Simulation summary

KBaNbSe4 in P21/m by r²SCAN+rVV10 => electrons per atom (filled shells, K 3p) 6.0, band centre from the valence band top (filled shells, K 3p) -13.17 eV, electrons per atom (filled shells, Ba 5p) 6.0, band centre from the valence band top (filled shells, Ba 5p) -12.32 eV, electrons per atom (filled shells, Nb 4d) 4.0, electrons per atom (filled shells, Se 4p) 4.8
SrSO3 in P21/m by r²SCAN => electrons per atom (filled shells, S 3p) 2.1, band centre from the valence band top (filled shells, S 3p) -5.39 eV, electrons per atom (filled shells, O 2p) 5.0, band centre from the valence band top (filled shells, O 2p) -3.45 eV
KBaHg6 in P-6m2, no. 187 by r²SCAN => electrons per atom (filled shells, K 3p) 6.0, band centre from the Fermi level (filled shells, K 3p) -15.15 eV, electrons per atom (filled shells, Ba 5p) 6.0, band centre from the Fermi level (filled shells, Ba 5p) -14.43 eV, electrons per atom (filled shells, Hg 5d) 10, band centre from the Fermi level (filled shells, Hg 5d) -7.54 eV
Hf3V8In in R3m, no. 160 by r²SCAN => electrons per atom (filled shells, In 5p) 2.8, band centre from the Fermi level (filled shells, In 5p) -2.74 eV
TaW in C2/m, no. 12 by r²SCAN => electrons per atom (filled shells, Ta 5d) 4.0, band centre from the Fermi level (filled shells, Ta 5d) -2.02 eV, electrons per atom (filled shells, W 5d) 5.0, band centre from the Fermi level (filled shells, W 5d) -2.30 eV
RaAm(PO4)2 in C2/c, no. 15 by r²SCAN => electrons per atom (filled shells, O 2p) 5.0, band centre from the valence band top (filled shells, O 2p) -2.81 eV
CaMg2Au4 in Immm, no. 71 by r²SCAN => electrons per atom (filled shells, Au 5d) 9.8, band centre from the Fermi level (filled shells, Au 5d) -4.75 eV
La2Pd3Sn4Ge in P-4m2, no. 115 by r²SCAN => electrons per atom (filled shells, La 5d) 2.1, band centre from the Fermi level (filled shells, La 5d) -2.27 eV, electrons per atom (filled shells, La 4f) 0.2, band centre from the Fermi level (filled shells, La 4f) -1.58 eV, electrons per atom (filled shells, Pd 4d) 9.3, band centre from the Fermi level (filled shells, Pd 4d) -3.46 eV
C8H10N2O4 in P-1 by r²SCAN+rVV10 => electrons per atom (filled shells, C 2p) 2.6, band centre from the valence band top (filled shells, C 2p) -4.97 eV, electrons per atom (filled shells, H 1s) 0.6, band centre from the valence band top (filled shells, H 1s) -5.91 eV, electrons per atom (filled shells, O 2p) 4.7, band centre from the valence band top (filled shells, O 2p) -3.06 eV
Cr3RuN in Pm-3m by r²SCAN => electrons per atom (filled shells, Cr 3d) 4.8, band centre from the Fermi level (filled shells, Cr 3d) -2.44 eV, electrons per atom (filled shells, Ru 4d) 7.4, band centre from the Fermi level (filled shells, Ru 4d) -2.20 eV, electrons per atom (filled shells, N 2p) 4.2, band centre from the Fermi level (filled shells, N 2p) -6.36 eV
ScCoSi in Pnma by r²SCAN => electrons per atom (filled shells, Sc 3d) 1.9, band centre from the Fermi level (filled shells, Sc 3d) -2.26 eV, electrons per atom (filled shells, Co 3d) 8.0, band centre from the Fermi level (filled shells, Co 3d) -2.03 eV, electrons per atom (filled shells, Si 3p) 3.2, band centre from the Fermi level (filled shells, Si 3p) -3.34 eV
C12H6Br4 in C2/c, no. 15 by r²SCAN+rVV10 => electrons per atom (filled shells, C 2p) 3.0, electrons per atom (filled shells, H 1s) 0.7, band centre from the valence band top (filled shells, H 1s) -5.83 eV, electrons per atom (filled shells, Br 4p) 5.1, band centre from the valence band top (filled shells, Br 4p) -2.30 eV
Sr2In2Bi2P in C2/m, no. 12 by r²SCAN+rVV10 => electrons per atom (filled shells, In 5s) 1.3, band centre from the Fermi level (filled shells, In 5s) -5.40 eV, electrons per atom (filled shells, In 5p) 2.0, electrons per atom (filled shells, Bi 6s) 1.8, band centre from the Fermi level (filled shells, Bi 6s) -10.82 eV, electrons per atom (filled shells, Bi 6p) 3.7
Pd12InGa3 in P4/mmm, no. 123 by r²SCAN => electrons per atom (filled shells, Pd 4d) 9.3, band centre from the Fermi level (filled shells, Pd 4d) -2.65 eV, electrons per atom (filled shells, In 5s) 1.1, band centre from the Fermi level (filled shells, In 5s) -6.05 eV, electrons per atom (filled shells, In 5p) 1.9, band centre from the Fermi level (filled shells, In 5p) -3.64 eV
LiBaZr2F11 in I4/m, no. 87 by r²SCAN => electrons per atom (filled shells, Ba 5p) 6.0, band centre from the valence band top (filled shells, Ba 5p) -8.33 eV, electrons per atom (filled shells, Zr 4d) 1.5, band centre from the valence band top (filled shells, Zr 4d) -2.89 eV, electrons per atom (filled shells, F 2p) 5.6, band centre from the valence band top (filled shells, F 2p) -1.52 eV
Pd2Pt5Al in I4/mmm by r²SCAN => electrons per atom (filled shells, Pd 4d) 9.3, band centre from the Fermi level (filled shells, Pd 4d) -2.67 eV, electrons per atom (filled shells, Pt 5d) 8.9, band centre from the Fermi level (filled shells, Pt 5d) -3.53 eV, electrons per atom (filled shells, Al 3p) 2.1, band centre from the Fermi level (filled shells, Al 3p) -5.20 eV
Zr3AuS in Cmcm, no. 63 by r²SCAN => electrons per atom (filled shells, Zr 4d) 3.1, band centre from the Fermi level (filled shells, Zr 4d) -2.31 eV, electrons per atom (filled shells, Au 5d) 9.5, band centre from the Fermi level (filled shells, Au 5d) -5.30 eV, electrons per atom (filled shells, S 3p) 4.3, band centre from the Fermi level (filled shells, S 3p) -6.09 eV
MgPt7Bi2P2 in I4/mmm, no. 139 by r²SCAN => electrons per atom (filled shells, P 3p) 3.5, band centre from the Fermi level (filled shells, P 3p) -4.92 eV
KCrHfS4 in Pm, no. 6 by r²SCAN => electrons per atom (filled shells, K 3p) 6.0, band centre from the valence band top (filled shells, K 3p) -13.70 eV, electrons per atom (filled shells, Cr 3d) 4.7, band centre from the valence band top (filled shells, Cr 3d) -2.04 eV, electrons per atom (filled shells, Hf 5d) 2.6, electrons per atom (filled shells, S 3p) 4.8
Rb3SI in Pnma, no. 62 by r²SCAN+rVV10 => electrons per atom (filled shells, Rb 4p) 6.0, band centre from the valence band top (filled shells, Rb 4p) -10.97 eV, electrons per atom (filled shells, S 3p) 5.4, band centre from the valence band top (filled shells, S 3p) -0.22 eV, electrons per atom (filled shells, I 5p) 5.7, band centre from the valence band top (filled shells, I 5p) -2.66 eV
KSb in P2_1/c, no. 14 by r²SCAN+rVV10 => electrons per atom (filled shells, K 3p) 6.0, band centre from the valence band top (filled shells, K 3p) -14.72 eV, electrons per atom (filled shells, Sb 5s) 1.7, band centre from the valence band top (filled shells, Sb 5s) -8.67 eV, electrons per atom (filled shells, Sb 5p) 3.9, band centre from the valence band top (filled shells, Sb 5p) -1.81 eV
YRuIrP2 in I-4m2, no. 119 by r²SCAN => electrons per atom (filled shells, P 3p) 3.4, band centre from the Fermi level (filled shells, P 3p) -6.06 eV
C4H12N6O4S2 in C2/c, no. 15 by r²SCAN+rVV10 => electrons per atom (filled shells, C 2p) 2.1, band centre from the valence band top (filled shells, C 2p) -6.14 eV, electrons per atom (filled shells, H 1s) 0.4, band centre from the valence band top (filled shells, H 1s) -7.96 eV, electrons per atom (filled shells, O 2p) 5.0, band centre from the valence band top (filled shells, O 2p) -4.79 eV
RbInHfF6 in P-31c, no. 163 by r²SCAN => electrons per atom (filled shells, Hf 5d) 1.5, band centre from the valence band top (filled shells, Hf 5d) -5.01 eV, electrons per atom (filled shells, F 2p) 5.6, band centre from the valence band top (filled shells, F 2p) -4.04 eV
VOF3 in P2_1/c, no. 14 by r²SCAN+rVV10 => electrons per atom (filled shells, V 3d) 2.8, band centre from the valence band top (filled shells, V 3d) -2.57 eV, electrons per atom (filled shells, O 2p) 4.3, band centre from the valence band top (filled shells, O 2p) -0.87 eV, electrons per atom (filled shells, F 2p) 5.5, band centre from the valence band top (filled shells, F 2p) -2.28 eV
Hf2ZrInN in P4/mmm, no. 123 by r²SCAN => electrons per atom (filled shells, In 5p) 2.4, band centre from the Fermi level (filled shells, In 5p) -2.85 eV, electrons per atom (filled shells, N 2p) 4.0, band centre from the Fermi level (filled shells, N 2p) -5.46 eV
SrPtCu in Imma, no. 74 by r²SCAN => electrons per atom (filled shells, Pt 5d) 9.3, band centre from the Fermi level (filled shells, Pt 5d) -3.27 eV, electrons per atom (filled shells, Cu 3d) 9.8, band centre from the Fermi level (filled shells, Cu 3d) -3.01 eV
Hf3Ni2Au3 in P-62m, no. 189 by r²SCAN => electrons per atom (filled shells, Hf 5d) 3.1, band centre from the Fermi level (filled shells, Hf 5d) -2.92 eV, electrons per atom (filled shells, Ni 3d) 8.8, band centre from the Fermi level (filled shells, Ni 3d) -2.42 eV, electrons per atom (filled shells, Au 5d) 9.5, band centre from the Fermi level (filled shells, Au 5d) -5.41 eV
C7H4O6Ru in P2_1/c, no. 14 by r²SCAN+rVV10 => electrons per atom (filled shells, O 2p) 4.5, band centre from the valence band top (filled shells, O 2p) -5.66 eV
Sr2Ag3ZnGe4 in P-4m2 by r²SCAN => electrons per atom (filled shells, Ge 4p) 3.4, band centre from the Fermi level (filled shells, Ge 4p) -2.59 eV
V6CN3 in R3 by r²SCAN => electrons per atom (filled shells, V 3d) 3.7, band centre from the Fermi level (filled shells, V 3d) -2.79 eV, electrons per atom (filled shells, C 2p) 3.3, band centre from the Fermi level (filled shells, C 2p) -4.75 eV, electrons per atom (filled shells, N 2p) 4.1, band centre from the Fermi level (filled shells, N 2p) -6.33 eV
La14ScSn in P4/mmm, no. 123 by r²SCAN => electrons per atom (filled shells, Sn 5s) 1.4, band centre from the Fermi level (filled shells, Sn 5s) -7.02 eV, electrons per atom (filled shells, Sn 5p) 2.8, band centre from the Fermi level (filled shells, Sn 5p) -1.82 eV